Calculated properties

thermal ALD of NiAl on Al-terminated NiAl(100) from Ni(CH2CHCH2)2, then Al(CH3)3 (doses: 10 Pa for 2 s then 100 Pa for 10 s, with 5 s purges) was studied in a mean-field microkinetic model on rev-vdW-DF2 (worse than guessing on published processes) (remark: this model missed its lab check; growth from the precursor alone may be false; the model has no sink for the precursor's carbon, so any that stays limits growth; no growth of NiAl, with solid C favoured; that may be false, as this functional puts deposition too far uphill; not yet steady), where its net Al growth per cycle (200 °C) equals 0.013 atoms/nm², its net Ni growth per cycle (200 °C) equals 0.013 atoms/nm², its net Al growth per cycle (300 °C) equals 0.036 atoms/nm² and its net Ni growth per cycle (300 °C) equals 0.00 atoms/nm².